First-principles data

Q: What does DFT (PBEsol) give for a (11-20)-oriented surface of TaP in P-6m2 (6.6-Å-thick slab)?
A: The mean distance to the nearest neighbour is 2.460 Å, the distance between the film's outermost nuclei is 5.097 Å and the shortest distance between two atoms is 2.437 Å.

Q: What does DFT (PBE) give for a (100)-oriented surface of WPt3 in I4/mmm (3.9-Å-thick slab)?
A: The mean distance to the nearest neighbour is 2.604 Å, the distance between the film's outermost nuclei is 3.053 Å and the shortest distance between two atoms is 2.574 Å.

Q: What does DFT (PBE) give for the (001) surface of RuRhO4 in P21/c (7.7 Å film)?
A: The mean distance to the nearest neighbour is 1.920 Å, the distance between the film's outermost nuclei is 6.590 Å and the shortest distance between two atoms is 1.840 Å.

Q: What does DFT (PBEsol) give for the (111) surface of CuAu3 in Pm-3m (6.9 Å film)?
A: The mean distance to the nearest neighbour is 2.752 Å, the distance between the film's outermost nuclei is 4.653 Å and the shortest distance between two atoms is 2.717 Å.

Q: What does DFT (PBE) give for the (001) surface of Sc2AlN3 in Immm (9.2 Å film)?
A: The mean distance to the nearest neighbour is 2.061 Å, the distance between the film's outermost nuclei is 7.450 Å and the shortest distance between two atoms is 1.968 Å.

Q: What does DFT (PBEsol) give for the (010) surface of PtNiSi2 in Pmc21 (11.6 Å film)?
A: The mean distance to the nearest neighbour is 2.312 Å, the distance between the film's outermost nuclei is 10.25 Å and the shortest distance between two atoms is 2.262 Å.

Task: estimate the DFT (PBEsol) result for the (11-20) surface of MgCuZnO3 in P3m1 (4.8 Å film).
Answer: mean distance to the nearest neighbour 1.868 Å, distance between the film's outermost nuclei 3.232 Å and shortest distance between two atoms 1.812 Å

Q: What does DFT (PBEsol) give for a (11-20)-oriented surface of Y2ScGaN4 in R3m (4.9-Å-thick slab)?
A: The mean distance to the nearest neighbour is 2.035 Å, the distance between the film's outermost nuclei is 3.828 Å and the shortest distance between two atoms is 1.785 Å.

Task: estimate the DFT (PBE) result for a (100)-oriented surface of MgSiO3 in C2/m (10.4-Å-thick slab).
Answer: mean distance to the nearest neighbour 1.785 Å, distance between the film's outermost nuclei 9.288 Å and shortest distance between two atoms 1.630 Å

Task: estimate the PBE+D3(BJ) result for a 2D sheet of Sb2S3 in Pnma (number of layers: 1).
Answer: mean distance to the nearest neighbour 2.527 Å, height between the outermost atoms 5.143 Å, lattice constant a 3.825 Å and lattice constant b 10.58 Å

Task: estimate the DFT (PBE) result for a (11-20)-oriented surface of K4NaCl5 in R-3m (4.4-Å-thick slab).
Answer: mean distance to the nearest neighbour 2.898 Å, distance between the film's outermost nuclei 2.164 Å and shortest distance between two atoms 2.664 Å

Q: What does DFT (PBE) give for the (100) surface of Al2Cu in C2/m (6.7 Å film)?
A: The mean distance to the nearest neighbour is 2.648 Å, the distance between the film's outermost nuclei is 4.745 Å and the shortest distance between two atoms is 2.631 Å.